According to r2SCAN+rVV10, the reaction Hacac → C5H7O2* + H* (by C-H scission; Hacac = acetylacetone (enol)) on bare Mo(110) surface (1.12 nm² surface unit cell) has a C–H separation at the saddle point for the bond that breaks of 1.49 Å, a minimum possible magnitude of the transition state's imaginary frequency of 966 cm^-1 and a zero-point vibrational energy (ZPVE) correction to the transition-state energy vs separated reactants of -0.20 eV.
At the r2SCAN+rVV10 level, the reaction phenol → C6H5O* + H* (by C-H scission, on the surface's metal atoms) on bare TiN(100) surface (1.16 nm² surface unit cell) shows a C–H separation at the saddle point for the bond that breaks of 1.62 Å and a minimum possible magnitude of the transition state's imaginary frequency of 824 cm^-1.
At the r2SCAN+rVV10 level, the reaction RuCp2 → C10H9Ru* + H* (by C-H scission; RuCp2 = bis(cyclopentadienyl)ruthenium) on bare Cu(111) surface (0.88 nm² surface unit cell) shows a C–H separation at the saddle point for the bond that breaks of 1.71 Å, a minimum possible magnitude of the transition state's imaginary frequency of 388 cm^-1 and a zero-point vibrational energy (ZPVE) correction to the transition-state energy vs separated reactants of -0.17 eV.
According to r2SCAN+rVV10, the reaction NMe3 → C3H8N* + H* (by C-H scission; NMe3 = trimethylamine) on bare Ru(0001) surface (1.01 nm² surface unit cell) has a C–H separation at the saddle point for the bond that breaks of 1.51 Å, a minimum possible magnitude of the transition state's imaginary frequency of 1020 cm^-1 and a zero-point vibrational energy (ZPVE) correction to the transition-state energy vs separated reactants of -0.13 eV.
According to r2SCAN+rVV10, the reaction SiMe3(NMe2) → C5H14NSi* + H* (by C-H scission, on the surface's metal atoms; SiMe3(NMe2) = (dimethylamino)trimethylsilane) on W(110) with a (2×1) array of threefold-coordinated O adatoms at a coverage of 0.5 ML (1.13 nm² surface unit cell) has a C–H separation at the saddle point for the bond that breaks of 2.06 Å, a minimum possible magnitude of the transition state's imaginary frequency of 315 cm^-1 and a zero-point vibrational energy (ZPVE) correction to the transition-state energy vs separated reactants of -0.12 eV.
At the r2SCAN+rVV10 level, the reaction SiH2CH3* + H* → SiH2* + CH4(g) (elimination from an adsorbed fragment; the group's CH3 leaves with the other site's H) at two bonded surface atoms (Ge-SiH2CH3 and Ge-H) on silicon (110) passivated with hydrogen except at the sites involved (1.25 nm² surface cell) shows a TS bond length of the new C-H bond of 1.26 Å, a saddle-point distance R(Si···C) of the bond broken in the reaction of 2.14 Å, a saddle-point distance R(Ge···H) of the bond broken in the reaction of 2.05 Å and a saddle-point imaginary-mode frequency (lower bound) of 634 cm^-1.